Calculated properties

The band of the bend of OH bonded to Si (mixed with the rock of CH3 bonded to N; antisymmetric N-C stretch of CH3 bonded to N; the highest in wavenumber of 3 such; one mode per cell) at the reacting site after the step O-H* + HfCp(NMe2)3 → O-Hf(C5H5)(NMe2)2* + HNMe2 on α-cristobalite SiO2(101) surface with 4.9 single silanol groups per nm² (1.6 nm² cell) was studied in r2SCAN+rVV10 (remark: such values missed their lab check in r2SCAN+rVV10; the product may have lower forms), where its wave number (harmonic) equals 1186 cm⁻¹.